{"compound": "tetragonal La₂MgPd₂", "space_group": "P4/mbm, no. 127", "system": "(3 0 1) face", "method": "DFT-r2SCAN", "E_vac − EF [eV]": 2.9}
{"compound": "monoclinic TiV₂O₄", "space_group": "C2/m, no. 12", "method": "r2SCAN+U", "average volume per atom [Å^3/atom]": 11}
{"compound": "malayaite (CaSnSiO₅)", "method": "DFT-HSE06", "magnetic moment [Bohr magnetons per atom]": 0.0}
{"compound": "cubic Li₂MgSi", "space_group": "P-43m, no. 215", "method": "DFT-r2SCAN", "formation energy [eV atom⁻¹]": -0.3}